| formula | symmetry | system | method | remark | result |
|---|---|---|---|---|---|
| the reaction CH3NC* → CH2NC* + H* on Co(0001) | - | - | optB88-vdW//rev-vdW-DF2 | not checked against measurements | ΔE_rxn (species adsorbed separately) 0.39 eV |
| amorphous form of InGaZnO4 | - | Ga atom (neighbours O at 1.81, 1.84, 1.85 and 1.90 Å; nearest metal Zn at 3.05 Å; 3.14 Å from the defect) at interstitial H (charge 0; as H on metal; nearest metals Zn at 1.7 Å, In at 2.2 Å, Ga at 2.7 Å, Ga at 3.1 Å and Ga at 3.2 Å) | r²SCAN | a learned potential made the glass; the structure isn't a minimum in HSE06; this form is never the stable one in HSE06 | s-like net spin within the atom's PAW radius -0.002 electrons; p-projected spin density integrated over the atomic PAW sphere -0.003 electrons; atomic d spin population ρ_d within the PAW radius 0.002 electrons |
| gallium monoarsenide (GaAs) | F-43m, No. 216 | ordered alloy with Sb on 1 of 4 As sites, neutral Ga4As3Sb supercell, space group P-43m, (111)[11-2] shear, all other stress components relaxed | PBEsol | - | true shear stress at a shear strain of 1.4% 0.44 GPa; true shear stress at a shear strain of 3.5% 1.06 GPa; true shear stress at a shear strain of 7% 1.99 GPa; true shear stress at a shear strain of 10.5% 2.77 GPa; true shear stress at a shear strain of 14% 3.41 GPa; true shear stress at a shear strain of 17.5% 3.88 GPa |
| α-cristobalite SiO2(101) with 4.9 single Si-OH groups per nm² | - | reaction O-AlMe2* + O3 → O-AlMe(CH2-OOOH)* (oxidant's insertion; following O-H* + AlMe3 → O-AlMe2* + CH4; the grafted Al is bonded to one O and one OH of the surface), surface supercell of 1.63 nm² | transition-state theory on rev-vdW-DF2//r²SCAN+rVV10 | not checked against measurements; a lower path may exist; one determinant describes ozone poorly | log10 of the reaction rate per free site in s⁻¹ from the gas at 1 Torr and 100 °C -3.4; log10 of the reaction rate per free site in s⁻¹ from the gas at 1 Torr and 200 °C -2.2; log10 of the reaction rate per free site in s⁻¹ from the gas at 1 Torr and 300 °C -1.5; log10 of the reaction rate per free site in s⁻¹ from the gas at 1 Torr and 400 °C -0.9; log10 k (s⁻¹) for barrier crossing from the adsorbed state, 100 °C 1.7; log10 k (s⁻¹) for barrier crossing from the adsorbed state, 200 °C 3.9 |
| aqueous [Fe(C10H12N2O8)(H2O)]⁻ | - | pentagonal bipyramidal, sextet, ligand bound by 2 amine N and 4 carboxyl O; ligand, in any protonation state: ethylenediaminetetraacetate | ωB97M-V/SMD//B3LYP-D4 with 12 explicit outer waters | a ligand is largely a radical, so the oxidation state is only formal | summed IAO partial charge of the outer waters -0.31 e |
| InP (space group F-43m) doped with 6.1×10²⁰ cm⁻³ Bi occupying 3.12% of the P sublattice | - | non-SOC calculation, ordered array of charge-neutral dopants, undoped r2SCAN+rVV10 cell parameters | r²SCAN | not checked against measurements | dopant-induced VB edge shift (host-core reference) 0.114 eV; Bloch character retained by the valence band edge 88 %; bismuth character of the valence band edge 9.5 %; shift of the conduction band minimum on doping, referenced to the host atomic cores 0.012 eV; band-unfolding weight of the CBM state 97 %; percentage contribution of bismuth to the conduction band minimum (CBM) 0.8 % |
| HfCl2⁻ + F dissociation channel of electron attachment to an isolated HfFCl2 molecule | - | - | r²SCAN-D4//ωB97X-D3(BJ) | not checked against measurements | thermodynamic threshold energy at 0 K 5.78 eV |
| a free-standing (101) film of 8 cation layers cut from polar orthorhombic (Pca21) ZrO2 | - | polar axis c, with 1 × (O replaced by 2 Cl) on each face per 37 Å² cell, faces named by its polarization as cut | r²SCAN+rVV10 | not checked against measurements; the film left that phase as it relaxed, and what it became depends on the search | relative change in interlayer spacing from the bulk value for cation layers 1 and 2 (layer 1 at the positive face of the polarisation) -15.9 %; relative change in interlayer spacing from the bulk value for cation layers 2 and 3 (layer 1 at the positive face of the polarisation) 13.7 %; relative change in interlayer spacing from the bulk value for cation layers 3 and 4 (layer 1 at the positive face of the polarisation) -12.4 %; relative change in interlayer spacing from the bulk value for cation layers 4 and 5 (layer 1 at the positive face of the polarisation) 12.2 %; relative change in interlayer spacing from the bulk value for cation layers 5 and 6 (layer 1 at the positive face of the polarisation) -12.4 %; relative change in interlayer spacing from the bulk value for cation layers 6 and 7 (layer 1 at the positive face of the polarisation) 13.7 % |
| Se_Mo in free-standing monolayer Janus 2H-MoSSe | - | - | rev-vdW-DF2 | such values missed their lab check | transition level ε(+1/0) measured from the VBM 0.01 eV; transition level ε(+1/0) measured down from the CBM 1.60 eV; absolute (+1/0) transition level (vacuum level = 0) -5.85 eV; transition level ε(0/-1) measured from the VBM 1.19 eV; transition level ε(0/-1) measured down from the CBM 0.42 eV; absolute (0/-1) transition level (vacuum level = 0) -4.67 eV |
| monoclinic ZrO2, space group P21/c, doped with gallium (6.25% of cation sites) and containing 1.56% compensating oxygen vacancies | - | cell and ions relaxed to zero stress, single Zr30Ga2O63 SQS cell | LDA | not checked against measurements | shortest edge length of the pseudo-cubic unit cell 5.087 Å; b_pc (a_pc ≤ b_pc ≤ c_pc) 5.147 Å; longest cell edge in the pseudocubic setting 5.249 Å |
| aluminum(III) oxide (Al2O3) | - | recoiling O atom, corundum lattice, 190-atom box at 0 K, struck atom with 4 bonds to Al, knocked towards a bond partner roughly 3° off their bond line, 3° from heading straight at a bonded atom, inclined 120° to the c-axis, Al atom 1.9 Å ahead lying 0.1 Å off the initial line of flight | r²SCAN molecular dynamics | - | maximum PKA displacement at a recoil energy of 11.9 eV 0.67 Å; maximum PKA displacement at a recoil energy of 20.6 eV 0.81 Å; maximum PKA displacement at a recoil energy of 24.8 eV 0.87 Å; maximum PKA displacement at a recoil energy of 29.7 eV 0.95 Å; maximum PKA displacement at a recoil energy of 35.7 eV 1.03 Å; maximum PKA displacement at a recoil energy of 39.1 eV 1.07 Å |
| MoHCp2 adsorbed on Mo/Si-terminated tetragonal MoSi2(110) | - | - | RPBE//rev-vdW-DF2 | the same calculation in rev-vdW-DF2 missed its lab check | formation energy E_f with respect to solid molybdenum and gaseous CH4 and H2 12.72 eV |
| cubic SiC (3C, F-43m) with 3.7% of the silicon atoms replaced by boron (1.8×10²¹ cm⁻³) | - | periodic dopants in charge state q = 0, undoped lattice parameters from r2SCAN, w/o SOC | r²SCAN | not checked against measurements | free-hole-to-acceptor ratio p/N_A 1 |
| short-circuited Cu(110)/Hf0.5Zr0.5O2(001)/Cu(110) capacitor with a polar Pca2_1 film | - | 8 cation layers thick, ordered alloy, fcc Cu strained to match the film, abrupt interfaces, single domain, polarization relative to cubic fluorite | PBEsol on r²SCAN+rVV10 geometries | not checked against measurements | out-of-plane electric field E_z inside the film (negative if antiparallel to P) 0.6 MV/cm |
| monoclinic HfO2, space group P21/c, doped with iron (12.5% of cation sites) and containing 3.12% compensating oxygen vacancies | - | cell and ions relaxed to zero stress, single Hf28Fe4O62 SQS cell | HSE06 on r²SCAN+rVV10 geometries | not checked against measurements | top of the occupied states relative to that of the polar Pca2_1 phase, anion-aligned -0.06 eV; conduction band minimum relative to that of the polar Pca21 phase (aligned at the anions) 0.09 eV |
| single Al atom on freestanding 1T-TiS2 monolayer with one S vacancy in the top S layer | - | - | HSE06+rVV10 on r²SCAN+rVV10 geometries | the same calculation in r2SCAN+rVV10 missed its lab check; a site away from the opening is lower | E_b at the lowest-energy site, relative to the free atom (positive = bound) 3.18 eV; ΔE at the most stable site, relative to an adatom on the defect-free sheet -0.12 eV |